DFT results

HSE06 on r²SCAN+rVV10 geometries gives a free-standing (001) film of 6 cation layers cut from polar orthorhombic (Pca21) HfO2 (polar axis c, with 2 H2O taken up on each face per 26 Å² cell, faces named by its polarization as cut) (remark: not checked against measurements; the film left that phase as it relaxed, and what it became depends on the search; sensitive to the arrangement of H; the k-mesh can miss a band edge) an ionization potential (IP) on the positive-polarization side of 5.57 eV and an ionization potential of the negatively polarized surface of 6.03 eV.
r²SCAN+rVV10 gives an m-ZrO2 (-111) slab in vacuum (P21/c, 6 cation layers) (no surface passivation, Ga incorporated on Zr sites of the uppermost cation layer, 2 per 44 Å² cell along with 1 oxygen vacancy) (remark: not checked against measurements; the k-mesh can miss a band edge) an IP (surface near the dopants) of 7.11 eV, an IP (far surface) of 6.84 eV, an electron affinity Eea of the film face nearer the dopant atoms of 3.14 eV, an electron affinity Eea of the film face away from the dopants of 2.87 eV and a theoretical energy band gap (counting any surface states) of 3.97 eV.
one-shot HSE06 on r²SCAN+rVV10 orbitals and geometries gives a free-standing (111) film of 5 cation layers cut from monoclinic (P21/c) Hf0.5Zr0.5O2 (Hf and Zr in alternate planes, with 3 HCl taken up on each face per 49 Å² cell) (remark: not checked against measurements; sensitive to the arrangement of H; the k-mesh can miss a band edge) an average ionization potential of the two surfaces of 8.66 eV and an E_vac − E_CBM averaged over both faces of 4.15 eV.
r²SCAN+rVV10 gives an isolated slab with 6 metal-atom layers built from bulk ferroelectric Pca21 Hf0.5Zr0.5O2 in the (100) orientation (polar axis c, alternating Hf and Zr cation planes, 1×2 surface supercell, unpassivated, 2 Nd_Hf + 1 V_O per 51 Å² cell, dopants in the middle layers) (remark: not checked against measurements; the doped film is only metastable; the k-mesh can miss a band edge; 4f levels left out) an IE at the face with the higher vacuum level in the undoped film of 7.30 eV, an IE at the face with the lower vacuum level in the undoped film of 7.64 eV, a χ at the face whose vacuum level was higher before doping of 3.55 eV, an EA on the side with the lower vacuum level before dopant incorporation of 3.89 eV and a theoretical energy band gap (counting any surface states) of 3.75 eV.
one-shot HSE06 on r²SCAN+rVV10 orbitals and geometries predicts that a free-standing (111) film of 6 cation layers cut from monoclinic (P21/c) Hf0.5Zr0.5O2 (Hf and Zr in alternate planes, bare, doped with 1 Sr for Hf and 1 O vacancy per 49 Å² cell, dopants in the middle layers) (remark: not checked against measurements; the k-mesh can miss a band edge) has an ionization energy of the surface with the higher vacuum level of 7.91 eV, a lower of the two faces' vacuum levels minus the valence band edge energy of 7.55 eV, an E_vac − E_CBM at the surface with the higher vacuum level of 2.79 eV, an electron affinity relative to the lower of the film's two vacuum levels of 2.42 eV and a theoretical energy band gap (counting any surface states) of 5.12 eV.
r²SCAN+rVV10 gives a free-standing (001) film of 4 cation layers cut from tetragonal (P42/nmc) ZrO2 (indexed on a 3.6 × 3.6 × 5.2 Å cell, with 2 H2O taken up on each face per 26 Å² cell) (remark: not checked against measurements; it may have no barrier to the lower form; sensitive to the arrangement of H; only metastable; the k-mesh can miss a band edge) an average ionization potential of the two surfaces of 5.29 eV and an E_vac − E_CBM averaged over both faces of 0.68 eV.